First-principles data

Task: estimate the r²SCAN+rVV10 result for the band of the wag of OH2 bonded to La (mixed with the rock of OH2 bonded to La; one mode per cell) at the reacting site before the step La-O-H* + HfCl4 → La-O-HfCl3* + HCl (earlier: LaCp3 binds at O-H and loses Cp as CpH, then H2O replaces the grafted group's Cp with OH, releasing CpH (twice)) on Q³ α-cristobalite SiO2(101) surface (4.9 SiOH nm⁻²) (1.6 nm² cell) (remark: other bonds also changed, which the equation doesn't show; less sure, as it couples to atoms that were held).
Answer: relative contribution of the named vibration to the band 52 %